We ran PBE on the (10-10) Sn<sub>2</sub>CdAu surface in P-3m1 (d<sub>slab</sub> = 3.9 Å) (remark: doubtful: it includes the strain energy of another functional's geometry) and found that its surface energy per unit area is 0.42 J m-2.
When the (10-10) Ti surface in P6/mmm (d<sub>slab</sub> = 10.6 Å) is calculated with PBEsol (remark: doubtful: it includes the strain energy of another functional's geometry), the surface energy per unit area is 2.57 J m-2. In the lab, Ti (phase not stated) shows a mean surface energy of 1.69 J/m² (solid-vapor, at the melting point).
When the (11-20) B<sub>2</sub>NP surface in P3m1 (d<sub>slab</sub> = 8.6 Å) is calculated with PET-OMAD-S (machine-learned potential), the surface energy per unit area is 0.18 J m-2.
We ran PW91 on the (11-20) AlInScN<sub>3</sub> surface in P3m1 (d<sub>slab</sub> = 9.4 Å) (remark: doubtful: it includes the strain energy of another functional's geometry) and found that its surface energy per unit area is 2.03 J m-2.